Simulation summary

When Ag2CdSiSe2S2 (Fmm2) is calculated with DFT-HSE06, the ion-clamped dielectric constant is 5.97, the real part of the refractive index is 2.44, the birefringence is 0.083, the optical reflectivity at photon energies below E_g is 0.176 and the electronic polarizability is 28.5 Å³ per formula unit.
We ran DFT-r2SCAN on Li4TaN3 (Ibca) (at 300 K) and found that its lattice contribution to the thermal conductivity along a within one grain of size 100 nm is 4.8 W/m-K, its intragrain lattice thermal conductivity along b for a grain size of 100 nm is 4.0 W/m-K and its lattice thermal conductivity κ_L of an individual 100 nm crystallite along the c axis is 3.8 W/m-K.